Computed values

We ran SOGGA on In26Pd18Tl (R3m) and found that its average DOS within approximately ±0.4 eV of the Fermi level is 0.278 states/eV per atom. We ran HSE on a neutral Sc self-interstitial (Sc_i) in As3Sb2Sc6Te (C2/m) (36-atom cell) and found that its average DOS within approximately ±0.4 eV of the Fermi level is 0.335 states/eV per atom. We ran LDA on a neutral S vacancy defect (VS) (next to 3 Hf) in HfS2SnTe2 (P3m1) (24-atom cell) and found that its average DOS within approximately ±0.4 eV of the Fermi level is 0.446 states/eV per atom. When neutral Y on the Al site (YAl) (5-fold site) in Al4AuPdY2 (Amm2) (32-atom cell) is calculated with r²SCAN, the average DOS within approximately ±0.4 eV of the Fermi level is 0.332 states/eV per atom.